{"formula": "an O vacancy near the interface of amorphous Al2O3 on ZnO(11-20)", "case": "1.7 Å into the amorphous Al2O3 from interface 1, at a site bonded to 3 Al", "xc": "HSE06", "remark": "one site in one model; one charge is only metastable; this method missed its lab check", "ε(+1/0) − E_VBM, ZnO [eV]": 2.77, "E_CBM(ZnO) − ε(+1/0) [eV]": -0.25, "(+1/0) charge transition level above the VBM of amorphous Al2O3 [eV]": 2.61, "Ec − E(+1/0), amorphous Al2O3 [eV]": 2.83}